HSE06 on r²SCAN geometries predicts that an H atom (neighbours In at 1.84 Å (which has 4 O), In at 2.29 Å (5 O); nearest O at 2.47 and 2.47 Å) at interstitial H (charge -1; as H on metal; nearest metals In at 1.8 Å, In at 2.3 Å, Ga at 2.4 Å, Ga at 2.7 Å and Ga at 3.1 Å) in amorphous InGaZnO_x (In/Ga/Zn molar ratio 1/3/2) (remark: such values missed their lab check, which had only other elements; a learned potential made the glass; usually not the lowest form at this charge; includes a lasting rearrangement of the glass) has a C_Q (e²qQ/h) of ²H of 0.049 MHz and an asymmetry parameter η of the electric field gradient tensor of 0.20.
r²SCAN+rVV10//rev-vdW-DF2 gives the reaction Al(Me-amd)(CH3)* → Al(CH3)* + Me-amd* on Al/Cu-terminated η2-CuAl(001) (axes b < c < a) (Me-amd: N,N'-dimethylacetamidinate) (remark: the same calculation in rev-vdW-DF2 missed its lab check; the saddle has no imaginary mode on a rigid slab) a forward barrier Ea,fwd, referenced to the adsorbed reactant of 1.12 eV.
B3LYP-D4/C-PCM gives the second transition state for Mo–O bond cleavage in MoO₂(OH)-OMoO₂OH (MoO₃ cluster model) by H₂SO₄ in aqueous solution (3 further explicit waters, etchant at 1 mol/L, its parts already together, a path on which the metal first binds the new group; at this point: H transfer) a distance between the central Mo and the leaving O of 2.261 Å and an imag. freq. (abs. value) of 950 1/cm.
rev-vdW-DF2 gives the reaction CO* → C* + O* on Si-terminated tetragonal WSi2(112) precovered with 9.6 CO per nm² (1.24 nm² cell) (remark: this method missed its lab check on clean surfaces' barriers; the surface itself rearranges; an adsorbed state may be short-lived; the layer has a lower arrangement that the search missed; the search may have missed a lower arrangement of the layer; may include a further rebuilding of the surface; the layer is metastable) a forward barrier Ea,fwd, referenced to the adsorbed reactant of 0.98 eV.
HSE06 on r²SCAN geometries gives an O atom (bonded to 4 Zn; 3.75 Å from the defect) at an O vacancy (charge 0; the missing O was bonded to 1 Ga and 2 Zn; nearest metals Zn at 1.6 Å, Zn at 1.6 Å, Ga at 2.4 Å, Zn at 2.7 Å and Zn at 2.8 Å) in a-Ga-Zn-O (cation ratio Ga:Zn = 1:5) (remark: such values missed their lab check; a learned potential made the glass) a C_Q (e²qQ/h) of ¹⁷O of 2.29 MHz.
r²SCAN+rVV10 predicts that a free-standing (011) film of 8 cation layers cut from polar orthorhombic (Pca21) ZrO2 (polar axis c, with 1 HCl taken up on each face per 38 Å² cell) (remark: not checked against measurements; the bare film is only metastable; it may have no barrier to the lower form; sensitive to the arrangement of H; only metastable) has an IP − IP_bare (each from the bulk valence band edge and averaged over both faces) of 2.08 eV.
HSE06 gives N on O's site near the interface of SiO2 on the polar faces of Al0.25Ga0.75N (2.2 Å into the amorphous SiO2 from interface 1, the metal face, (0001), of Al0.25Ga0.75N against SiO2, at a site bonded to 2 Si) (remark: one site in one model; one charge is only metastable; includes a wider rearrangement of the stack; this method missed its lab check; includes rebonding) a vertical transition level relative to the valence band maximum of Al₀.₂₅Ga₀.₇₅N, q = -2 → -1 of 3.48 eV, a reorganization energy in the final charge state, q = -2 → -1 of 1.56 eV and a configuration coordinate displacement ΔQ for the -1/-2 transition of 16.6 amu^½ Å.
r²SCAN+rVV10//rev-vdW-DF2 gives an adlayer of SiF on Ir(100) (1.19 nm² cell) an average formation energy per adsorbate at a coverage of 11.8 nm⁻², relative to gas-phase HF, SiH₄ and H₂ of -3.72 eV.
RPBE//r²SCAN+rVV10 predicts that the reaction O(surface) + H2S(g) → S(surface) + H2O(g) on initially bare rutile GeO2(110), after replacing 0.9 O per nm² by S (1.07 nm² cell) (remark: not checked against measurements; sensitive to the slab's thickness) has a cumulative average reaction energy up to this coverage, starting from zero of 0.12 eV.
ωB97M-V/SMD//B3LYP-D4 predicts that the aqueous cleavage of the Si-N bond of Si(OPO(OH)2)(OH)2-NHSiH3 (a cluster model of nitride in phosphoric acid) by water (helped by NH3) (3 further explicit waters, etchant at 1 mol/L, associative path) (remark: this method missed its lab check; ωB97M-V's Si-N barriers are far below those from measured etch rates) has an overall free-energy barrier ΔG‡ (25 °C, largest climb from the reactants or any earlier minimum) of 53.1 kJ/mol and a common logarithm of the transition-state theory (TST) rate per bond per second in 1 molar etchant at 25 °C of 3.5.
r²SCAN-D4//ωB97X-D3(BJ) gives the gas-phase dissociative ionization e⁻ + W(vtms)(CO)4 → W(vtms)(CO)3 + CO⁺ + 2 e⁻ (vtms: vinyltrimethylsilane) (remark: not checked against measurements) a thermochemical threshold at 0 K of 15.51 eV.
r²SCAN on HSE06 geometries gives a defect pair of indium-site magnesium and indium-site gallium in cubic indium(III) oxide (charge 0, spin 1/2, on the In site with 6 O at a mean 2.18 Å and the In site with 6 O at a mean 2.19 Å, about C1 symmetry, nucleus: O with 1 Mg at 2.09 Å and 3 In at 2.18 to 2.29 Å, 2.58 Å from the atom with the most spin) (remark: a lower, rearranged state exists) a ¹⁷O quadrupole coupling constant of 2.14 MHz and a net unpaired spin inside the atomic Voronoi polyhedron of 0.189 electrons.
GGA-PBEsol gives wurtzite GaN with 4.17% Be and 4.17% Si on the cation sublattice (stress-free, one quasi-random Ga44Be2Si2N48 cell, single domain) (remark: the same calculation in r2SCAN+rVV10 missed its lab check) a piezoelectric coefficient d33 of 2.5 pm/V, a piezoelectric coefficient d31 of -1.3 pm/V, a piezoelectric coefficient d15 of -2.9 pm/V and an effective thin-film piezoelectric constant d33,f, clamped in plane, along c of 1.86 pm/V.
r²SCAN+rVV10 + harmonic transition-state theory on rescaled rev-vdW-DF2 geometries and vibrations gives inward migration of fluorine at the Al/Ir-terminated (110) surface of IrAl (the most weakly bound atom of an adsorbed layer of 5.9 F atoms/nm² (3 per cell), with the others left on the surface, from its most stable site on the surface to that up to 2.15 Å deep) (remark: not checked against measurements; a whole plane shifted sideways, so it may depend on the slab's size; the saddle leads to a state with another adatom moved) a base-10 logarithm of the rate constant in s⁻¹ at 200 °C of -44.7, a base-10 logarithm of the rate constant in s⁻¹ at 300 °C of -34.9 and a base-10 logarithm of the rate constant in s⁻¹ at 400 °C of -28.0.
r²SCAN+rVV10 predicts that initially unpassivated, dimerized germanium (100) in the buckled p(2×2) structure, after adsorbing 12.5 nitrogen atoms per nm² (1.28 nm² cell) (remark: a rebuilt layer, which a real surface needn't reach; from a provisional projection) has a ⟨ICOHP⟩ of N–Ge bonds for an added N atom bound to 3 Ge with at least one of them over 0.6 Å higher than itself of -6.91 eV and a mean ICOBI per N–Ge bond for added N coordinated to 3 Ge and lying more than 0.6 Å below at least one of them of 0.86.
r²SCAN gives an O atom (bonded to 2 In and 1 Zn; 3.58 Å from the defect) at an O vacancy with one H 4.4 Å away (charge -1; as H on metal; the missing O was bonded to 2 In and 2 Zn; the metals nearest to the vacant site are In at 1.8 Å, In at 2.0 Å, Zn at 2.2 Å, Zn at 3.2 Å and In at 3.5 Å) in a-In-Zn-O (cation ratio In:Zn = 2:1) (remark: such values missed their lab check; a learned potential made the glass; the structure isn't a minimum in HSE06; it may ionize in a larger cell; metals trap two of the electrons, and in HSE06 such forms are almost never as stable as charge +1) a C_Q (e²qQ/h) of ¹⁷O of 3.54 MHz and an asymmetry parameter η of the electric field gradient tensor of 0.42.
harmonic transition-state theory on rev-vdW-DF2 gives the decomposition of SiF₄* to SiF₃* + F* over silicon-terminated TaSi₂(101̄2) with preadsorbed chlorine (3.9 atoms/nm²) (1.53 nm² cell) (remark: this method missed its lab check on clean surfaces' barriers) a log10 of the forward rate constant in s⁻¹ at 200 °C of 6.1, a log10 of the forward rate constant in s⁻¹ at 300 °C of 7.0, a log10 of the forward rate constant in s⁻¹ at 400 °C of 7.7, a log10 of the backward rate constant in site⁻¹ s⁻¹ at 300 °C and unit coverages of 3.8 and a log10 of the reactive sticking coefficient at 300 °C, neglecting site blocking by the layer of -5.7.
r²SCAN predicts that an O atom (bonded to 2 Ga and 1 Zn; 3.84 Å from the defect) at an O vacancy with one H 4.1 Å away (charge -1; as H on metal; the missing O was bonded to 2 Ga and 1 Zn; the metals nearest to the vacant site are Zn at 1.3 Å, Ga at 1.4 Å, Ga at 2.5 Å, Ga at 3.3 Å and Ga at 3.7 Å) in a-Ga-Zn-O (cation ratio Ga:Zn = 2:1) (remark: not checked against measurements; a learned potential made the glass; metals trap two of the electrons; includes a lasting rearrangement of the glass; without the cell's charged background, about 0.2 eV higher per unit of positive charge; with the core hole its sign may differ) has an initial-state chemical shift of the O 1s binding energy from its mean in the defect-free film of 0.23 eV and an initial-state ΔBE(O 1s) vs. the same atom without the defect of 0.10 eV.
ωB97M-V/SMD//B3LYP-D4 with no outer waters predicts that the aqueous [Pb(C₆H₄O₂)(OH)]⁻ ion (distorted trigonal pyramidal, singlet, ligand bound by 2 phenolic O; ligand, in any protonation state: catecholate) has a q_IAO(Pb) of 1.16 e, a summed intrinsic-atomic-orbital charge over the catecholate ligand of -1.47 e, an OH ligand charge (IAO) of -0.69 e and an intrinsic atomic orbital (IAO) charge of the most positive hydrogen of 0.357 e.
r²SCAN+rVV10 predicts that the reaction Ge2H5* + H* → GeH2* + GeH4(g) (elimination from an adsorbed fragment; the group's GeH3 leaves with the other site's H, and its Ge atom bonds to that site) at two bonded surface atoms (Si-Ge2H5 and Si-H) on otherwise H-covered Si(110) (1.25 nm² cell) (remark: the saddle covers only part of the step) has a change in outward dipole moment per cell from the initial surface to the transition state of -0.05 e Å, a net charge on the reacting Si atom from Hirshfeld population analysis of the transition state of 0.11 e and a net charge on the reacting H atom from Hirshfeld population analysis of the transition state of -0.06 e.
r²SCAN molecular dynamics predicts that the recoil ejection of Cl from the surface of a-InGaZnO₄, initially bare, after adding HCl at 3.4 nm⁻² (kick along the outward normal to the Cl atom, which has 1 Cl-In bond to the surface and lies 0.01 Å below the highest atom, 1.16 nm² cell at 0 K) (remark: not checked against measurements; the fragment may still share charge with the slab where its flight was stopped; a learned potential made the glass) has an energy threshold for recoil-induced ejection (E_thr) of 4.70 eV and a ratio of threshold recoil energy to frozen-atom removal energy of 1.16.
LAK ΔSCF on r²SCAN geometries gives a Ga atom (with a share of the trapped electrons; neighbours O at 1.86, 1.89 and 1.94 Å; nearest metal In at 2.69 Å; 1.48 Å from the defect) at an O vacancy with one H 3.2 Å away (charge -1; as H on metal; the missing O was bonded to 1 In, 1 Ga and 2 Zn; the metals nearest to the vacant site are Ga at 1.5 Å, In at 1.9 Å, Zn at 2.2 Å, In at 3.0 Å and In at 3.6 Å) in amorphous In-Ga-Zn oxide (In:Ga:Zn = 2:1:2) (remark: not checked against measurements; a learned potential made the glass; metals trap two of the electrons, and in HSE06 such forms are almost never as stable as charge +1; without the cell's charged background, about 0.2 eV higher per unit of positive charge) a ΔEB(Ga 2p) with respect to the pristine-film Ga average of -0.49 eV.
r²SCAN ΔSCF on HSE06 geometries gives an added S atom (bonded to 1 Si at 2.04 Å; 0.4 Å into the amorphous SiO2 from the Si0.75Ge0.25/SiO2 interface at the channel's upper face) at a Si dangling bond (backed by one Ge, one O and one Si) with added S (charge -1; 0.2 Å into the Si0.75Ge0.25 from the Si0.75Ge0.25/SiO2 interface at the channel's upper face) in a stack of HfO₂/SiO₂ gate stack on Si₀.₇₅Ge₀.₂₅(001) biaxially strained to Si (remark: atoms' shifts narrowly missed their lab check; one small model of the interface; the alloy is an ordered stand-in) a sulfur 2p3/2 core-electron binding energy (ref. Si₀.₇₅Ge₀.₂₅ VBM, single-line experimental calibration) of 159.52 eV.
r²SCAN on HSE06 geometries gives a defect pair of aluminum-site magnesium and aluminum-site hafnium in alpha-aluminum oxide (charge +1, spin 1/2, about C1 symmetry, nucleus: O with 3 Al at 1.84 to 2.02 Å and 1 Mg at 2.36 Å, with the most spin) (remark: in a test radical the isotropic part was over 25% off the all-electron value) an isotropic ¹⁷O hyperfine constant A_iso of -73.9 MHz and a ¹⁷O dipolar hyperfine coupling T (A∥ = a_iso + 2T) of -83.0 MHz.
r²SCAN predicts that Hf₀.₅Zr₀.₅O₂:(La,H) in the polar Pca2₁ phase, 3.12% cation-site La and 1.56% anion-site H (stress-free, one quasi-random Zr16Hf15LaO63H cell, uniform polarization reversal with oxygen crossing the cation planes, through Pbcm) (remark: the same calculation in r2SCAN+rVV10 missed its lab check; real films switch at far lower fields) has an Ec,int from the path's maximum slope, forward direction of 16.6 MV/cm and a homogeneous-switching coercive field from the path's steepest slope, backward of 16.5 MV/cm.
r²SCAN+rVV10 gives the reaction Ge-Ge + HCl → Ge-Cl + H-Ge of one molecule with one Ge-Ge bond in vitreous GeSe (at one 2.58 Å bond picked for a low transition state, with the attacked Ge bonded to 3 Se and 1 Ge, and the leaving Ge to 1 Se and 2 Ge at angles of 93° and 97° to the bond) (remark: barely checked against measurements; a learned potential made the glass; probably about 0.2 eV too low, to judge by coupled cluster on molecules; the attacked bond doesn't fully break) a transition-state energy relative to the gas-phase molecule and pristine glass of 0.84 eV and an activation energy relative to the molecule's lowest-energy state next to the bond of 0.51 eV.
RPBE//r²SCAN+rVV10 gives the ligand transfer F* + SiCl2(CH3)2 → Cl* + SiFCl(CH3)2, which hands Cl to a top Hf atom (originally bonded to 6 F) on amorphous form of HfF₄ (1.39 nm² cell) (remark: r2SCAN+rVV10 missed its lab check on barriers; a more strongly bound state lies off this path; one site of one small amorphous model) a highest overall barrier between any state and a later state, with the desorption step counted of 0.95 eV.
r²SCAN+rVV10 predicts that a surface Si atom (bonded to 4 Ni and Si, and to C of the adsorbate; 0.2 Å above the adsorbate-free surface's top heavy atom; one of 2 alike) beside intact adsorbed dicobalt hexacarbonyl tert-butylacetylene on bare (010) surface of NiSi (space group Pnma, b < a and b < c) (coverage 0.44 per nm²) (remark: the thin slab distorts; the surface is metastable, as it has a lower form; partly dissociated, with a bond stretched by over 18%; a bond of the surface opens) has a Si-Ni bond length (min) of 2.34 Å, a longest Si-Ni bond distance of 2.45 Å, a Si–Si bond length of 2.59 Å and a Si–C bond length to the adsorbate of 1.84 Å.
r²SCAN gives polar orthorhombic (Pca21) Hf0.5Zr0.5O2 with Sr on 3.12% of the cation sites and compensating vacancies on 1.56% of the O sites ((111) film at +1% biaxial strain, one quasi-random Zr16Hf15SrO63 cell, uniform polarization reversal through the tetragonal structure) (remark: the same calculation in r2SCAN+rVV10 missed its lab check; real films switch at far lower fields) an Ec,int from the path's maximum slope, forward direction of 10.3 MV/cm and a homogeneous-switching coercive field from the path's steepest slope, backward of 7.0 MV/cm.
HSE06 ΔSCF on r²SCAN geometries predicts that a defect pair of silicon-site germanium and silicon-site germanium in β-silicon nitride in P6₃/m (charge -2, atom: Ge with 4 N at 1.78 to 1.88 Å, part of the defect) (remark: such values missed their lab check) has a Ge 2p core-level shift with respect to Ge_Si in the 0 charge state of -1.18 eV.
r²SCAN+rVV10 gives diamond(111), with one H on each top C atom, after replacing 13.7 H per nm² by Cl (0.88 nm² cell) (remark: this coverage is unstable against its neighbours, or a lower structure was missed) a q_Cl from Bader charge analysis, averaged over added Cl with 1 C in the first coordination shell of -0.19 e and a d(Cl-C), mean for added Cl bonded to 1 C of 1.814 Å.
rev-vdW-DF2 + harmonic transition-state theory gives inward diffusion of F at the stepped Rh(211) surface (1.4 F atoms/nm², from its most stable site on the surface to that up to 2.15 Å deep) (remark: not checked against measurements; the saddle leads to a state with a displaced host atom) a base-10 logarithm of the rate constant in s⁻¹ at 200 °C of -32.6, a base-10 logarithm of the rate constant in s⁻¹ at 300 °C of -24.8 and a base-10 logarithm of the rate constant in s⁻¹ at 400 °C of -19.2.